Simulation summary

near-interfacial aluminum vacancy in the Al2O3/Al0.25Ga0.75N(0001) system, 4.1 Å into the Al0.25Ga0.75N from interface 2 (N-face (000-1) Al0.25Ga0.75N against Al2O3), site bonded to 4 N / HSE06 (remark: one site in one model; this method missed its lab check) / vertical charge transition level above the Al0.25Ga0.75N VBM (charge -2 → -3) 3.18 eV / Franck-Condon relaxation energy in charge state -3 after the vertical transition from -2 0.76 eV / vertical charge transition level above the Al0.25Ga0.75N VBM (charge -3 → -2) 1.80 eV / Franck-Condon relaxation energy in charge state -2 after the vertical transition from -3 0.61 eV / offset ΔQ of the potential energy minima in the configuration coordinate diagram, -2/-3 1.8 amu^½ Å